Calculated properties

At the r2SCAN+rVV10 and r2SCAN level, Sb2O2(SO4) (P21212) (remark: signs depend on the cell's orientation) shows a piezoelectric strain coefficient (d14) of 4.3 pC/N, a piezoelectric strain coefficient (d25) of -16.8 pC/N and a piezoelectric strain coefficient (d36) of -8.1 pC/N.
At the r2SCAN+rVV10 and r2SCAN level, InLa₅Se₈ (I-4, #82) (remark: signs depend on the cell's orientation) shows a piezoelectric strain coefficient (d14) of -13.6 pC/N, a piezoelectric strain coefficient (d15) of -9.8 pC/N, a piezoelectric strain coefficient (d31) of 0.9 pC/N and a piezoelectric strain coefficient (d36) of -15.0 pC/N.
According to r2SCAN+rVV10 and r2SCAN, As₂BaGe₂ (P4₂mc, #105) (remark: signs depend on the cell's orientation) has a piezoelectric strain coefficient (d15) of -1.2 pC/N, a piezoelectric strain coefficient (d31) of 0.3 pC/N and a piezoelectric strain coefficient (d33) of 0.2 pC/N.
According to r2SCAN, Ag4CdGe2S7 (Cc) (remark: signs depend on the cell's orientation) has a piezoelectric strain coefficient (d11) of -1.4 pC/N, a piezoelectric strain coefficient (d12) of -7.6 pC/N, a piezoelectric strain coefficient (d13) of 7.0 pC/N, a piezoelectric strain coefficient (d15) of 7.2 pC/N, a piezoelectric strain coefficient (d24) of -10.0 pC/N and a piezoelectric strain coefficient (d26) of -11.3 pC/N.
According to r2SCAN, AlCuSeTe (Cc, #9) (remark: signs depend on the cell's orientation) has a piezoelectric strain coefficient (d31) of 0.2 pC/N, a piezoelectric strain coefficient (d32) of -0.1 pC/N, a piezoelectric strain coefficient (d33) of 0.0 pC/N and a piezoelectric strain coefficient (d35) of 0.0 pC/N.
At the r2SCAN level, BeSe₂Zn (I-42d, #122) (remark: signs depend on the cell's orientation) shows a piezoelectric strain coefficient (d14) of -1.5 pC/N and a piezoelectric strain coefficient (d36) of -2.1 pC/N.
According to r2SCAN+rVV10 and r2SCAN, Ga₂Mg₃Se₆ (R3, #146) (remark: signs depend on the cell's orientation) has a piezoelectric strain coefficient (d11) of -2.5 pC/N, a piezoelectric strain coefficient (d14) of 0.9 pC/N, a piezoelectric strain coefficient (d15) of -9.2 pC/N, a piezoelectric strain coefficient (d22) of 0.2 pC/N, a piezoelectric strain coefficient (d31) of -3.1 pC/N and a piezoelectric strain coefficient (d33) of 3.3 pC/N.
At the r2SCAN+rVV10 and r2SCAN level, Cd4Te2SeS (I-42m) (remark: signs depend on the cell's orientation) shows a piezoelectric strain coefficient (d14) of 8.2 pC/N and a piezoelectric strain coefficient (d36) of 7.2 pC/N.
According to r2SCAN, AlAsSZn (R3m, #160) (remark: signs depend on the cell's orientation) has a piezoelectric strain coefficient (d15) of -0.7 pC/N, a piezoelectric strain coefficient (d22) of -0.4 pC/N, a piezoelectric strain coefficient (d31) of -0.6 pC/N and a piezoelectric strain coefficient (d33) of -0.9 pC/N.
According to r2SCAN, CdCu₂S₃SeSi (Cm, #8) (remark: signs depend on the cell's orientation) has a piezoelectric strain coefficient (d31) of 1.6 pC/N, a piezoelectric strain coefficient (d32) of -2.3 pC/N, a piezoelectric strain coefficient (d33) of 1.4 pC/N and a piezoelectric strain coefficient (d35) of -0.1 pC/N.
According to r2SCAN, P₂PtSi₃ (P1, #1) (remark: signs depend on the cell's orientation) has a piezoelectric strain coefficient (d31) of -0.3 pC/N, a piezoelectric strain coefficient (d32) of -0.3 pC/N, a piezoelectric strain coefficient (d33) of 0.6 pC/N, a piezoelectric strain coefficient (d34) of -2.0 pC/N, a piezoelectric strain coefficient (d35) of 0.4 pC/N and a piezoelectric strain coefficient (d36) of -0.1 pC/N.
According to r2SCAN, Ba₃O₉TiWZn (P6₃mc, #186) (remark: signs depend on the cell's orientation) has a piezoelectric strain coefficient (d15) of -7.0 pC/N, a piezoelectric strain coefficient (d31) of -1.1 pC/N and a piezoelectric strain coefficient (d33) of 0.7 pC/N.
According to r2SCAN, Ba2Zn2O2TeSe (P3m1) (remark: signs depend on the cell's orientation) has a piezoelectric strain coefficient (d15) of -10.1 pC/N, a piezoelectric strain coefficient (d22) of 2.5 pC/N, a piezoelectric strain coefficient (d31) of -0.4 pC/N and a piezoelectric strain coefficient (d33) of -1.3 pC/N.
At the r2SCAN level, HfAuAl (F-43m) (remark: signs depend on the cell's orientation) shows a piezoelectric strain coefficient (d14) of 8.6 pC/N.
According to r2SCAN, Zn2TeS (P-4m2) (remark: signs depend on the cell's orientation) has a piezoelectric strain coefficient (d15) of -0.7 pC/N and a piezoelectric strain coefficient (d31) of -0.6 pC/N.
According to r2SCAN, BiGaO₆Te (P312, #149) (remark: signs depend on the cell's orientation) has a piezoelectric strain coefficient (d14) of -4.7 pC/N and a piezoelectric strain coefficient (d22) of 3.8 pC/N.
At the r2SCAN and HSE06 level, Al3CrS6 (R3) (remark: signs depend on the cell's orientation) shows a piezoelectric strain coefficient (d11) of -0.4 pC/N, a piezoelectric strain coefficient (d14) of -0.9 pC/N, a piezoelectric strain coefficient (d15) of 2.6 pC/N, a piezoelectric strain coefficient (d22) of -0.1 pC/N, a piezoelectric strain coefficient (d31) of 0.3 pC/N and a piezoelectric strain coefficient (d33) of -0.9 pC/N.
According to r2SCAN+U and HSE06, MnNa₅O₄ (Pmn2₁, #31) (remark: signs depend on the cell's orientation) has a piezoelectric strain coefficient (d15) of 7.5 pC/N, a piezoelectric strain coefficient (d24) of 14.4 pC/N, a piezoelectric strain coefficient (d31) of 2.9 pC/N, a piezoelectric strain coefficient (d32) of 1.1 pC/N and a piezoelectric strain coefficient (d33) of -0.9 pC/N.
At the r2SCAN+rVV10 and r2SCAN level, Ga₂SeTe₂ (Cc, #9) (remark: signs depend on the cell's orientation) shows a piezoelectric strain coefficient (d11) of 4.1 pC/N, a piezoelectric strain coefficient (d12) of -0.8 pC/N, a piezoelectric strain coefficient (d13) of -0.1 pC/N, a piezoelectric strain coefficient (d15) of 7.1 pC/N, a piezoelectric strain coefficient (d24) of 5.9 pC/N and a piezoelectric strain coefficient (d26) of 3.7 pC/N.
At the r2SCAN level, AlGaS₃ (Cc, #9) (remark: signs depend on the cell's orientation) shows a piezoelectric strain coefficient (d31) of 0.9 pC/N, a piezoelectric strain coefficient (d32) of 3.1 pC/N, a piezoelectric strain coefficient (d33) of -0.1 pC/N and a piezoelectric strain coefficient (d35) of 4.2 pC/N.
According to r2SCAN, BiP₂S₆Tl (P2₁, #4) (remark: signs depend on the cell's orientation) has a piezoelectric strain coefficient (d14) of -11.0 pC/N, a piezoelectric strain coefficient (d16) of 48.0 pC/N, a piezoelectric strain coefficient (d21) of 10.2 pC/N, a piezoelectric strain coefficient (d22) of 74.7 pC/N, a piezoelectric strain coefficient (d23) of -35.0 pC/N and a piezoelectric strain coefficient (d25) of 3.0 pC/N.
According to r2SCAN+U and HSE06, InAlCrF6 (C2) (remark: signs depend on the cell's orientation) has a piezoelectric strain coefficient (d34) of 10.6 pC/N and a piezoelectric strain coefficient (d36) of 13.6 pC/N.
According to r2SCAN+rVV10 and PBEsol+U, Zn4MnTe5 (I-4) (remark: signs depend on the cell's orientation) has a piezoelectric strain coefficient (d14) of -1.1 pC/N, a piezoelectric strain coefficient (d15) of -0.9 pC/N, a piezoelectric strain coefficient (d31) of -0.4 pC/N and a piezoelectric strain coefficient (d36) of -1.0 pC/N.
At the r2SCAN level, La₂MgO₁₂Sr₂Ti₃ (P1, #1) (remark: signs depend on the cell's orientation) shows a piezoelectric strain coefficient (d31) of -3.2 pC/N, a piezoelectric strain coefficient (d32) of 3.1 pC/N, a piezoelectric strain coefficient (d33) of -0.6 pC/N, a piezoelectric strain coefficient (d34) of -4.0 pC/N, a piezoelectric strain coefficient (d35) of -3.5 pC/N and a piezoelectric strain coefficient (d36) of -3.5 pC/N.